Calculated properties

Compound; Symmetry; Functional; Result
Zr₂Be₂Al; P4/mbm, No. 127; r2SCAN meta-GGA; "Zr 4d orbital occupancy per atom 2.9; centre of gravity of the occupied Zr 4d states with respect to the Fermi energy -1.77 eV; Al 3p orbital occupancy per atom 2.2; centre of gravity of the occupied Al 3p states with respect to the Fermi energy -2.58 eV"
Ba₂IrInN; P4/mmm, No. 123; r2SCAN+rVV10; "In 5p orbital occupancy per atom 2.4; centre of gravity of the occupied In 5p states with respect to the Fermi energy -1.08 eV; N 2p orbital occupancy per atom 4.2; centre of gravity of the occupied N 2p states with respect to the Fermi energy -4.76 eV"
YPd; Pm-3m; r2SCAN meta-GGA; "Y 4d orbital occupancy per atom 2.0; centre of gravity of the occupied Y 4d states with respect to the Fermi energy -2.46 eV; Pd 4d orbital occupancy per atom 9.3; centre of gravity of the occupied Pd 4d states with respect to the Fermi energy -3.44 eV"
(H₃O)₂SiF₆·2H₂O; P2₁/c, No. 14; r2SCAN+rVV10; "H 1s orbital occupancy per atom 0.4; VBM-referenced center of mass of the occupied H 1s partial DOS -6.34 eV; Si 3p orbital occupancy per atom 0.6; VBM-referenced center of mass of the occupied Si 3p partial DOS -4.31 eV; O 2p orbital occupancy per atom 5.0; VBM-referenced center of mass of the occupied O 2p partial DOS -3.41 eV"